Computed values

crystal & case & theory & remark & E_seg(Dy) vs. slab center, negative means segregation is favored [eV per Dy] \\
\hline
polar o-phase (Pca21) ZrO2 (001) film with 6 layers of metal ions and vacuum on both sides & P ∥ c, 1×2 supercell of area 53 Å², 2 OH⁻/H⁺ adsorbate pairs on the +/− polar faces, 2 Dy on Zr sites plus 1 V_O, dopants in the first cation layer at the − face & r2SCAN+rVV10 & this method missed its lab check; the doped film is only metastable with the dopants in the middle; includes a rearrangement of a face with the dopants in the middle & -0.277 \\